Ta3WC4 in R-3m (+2% strain along [0001], no Poisson relaxation) was studied in PBEsol, where its D(E) averaged from about 0.2 eV below to about 0.2 eV above E_F equals 0.349 states/eV per atom, its ΔE vs. the undeformed cell equals 7.663 meV/atom and its σ (uniaxial, tension positive) equals 11.24 GPa. Within r²SCAN+rVV10, Pb2ZrNbO6 in P4mm (biaxial ε_∥ = -1.2%, (001) plane) is found to have a D(E) averaged from about 0.2 eV below to about 0.2 eV above E_F of 0.262 states/eV per atom. Within r²SCAN, Hg3Sb2 in Pn-3m (on the lattice of Cd3Sb2) (remark: doubtful) is found to have a D(E) averaged from about 0.2 eV below to about 0.2 eV above E_F of 0.393 states/eV per atom. Within PBE, NiAgIn in P3m1 (lattice fixed to that of NiCuIn) is found to have a D(E) averaged from about 0.2 eV below to about 0.2 eV above E_F of 0.416 states/eV per atom.